Calculated properties

NbCo2Te3 [P21/m] by rVV10 -> mean interlayer distance 6.927 Å
Zr3S3Se2Te [Cm] by HSE06+D3 -> mean interlayer distance 6.391 Å
Mo3S2Se4 [Cm] by r²SCAN+D3(BJ) -> mean interlayer distance 6.384 Å
PdZrMoSe6 [Cm] by r²SCAN+D3(BJ) -> mean interlayer distance 6.057 Å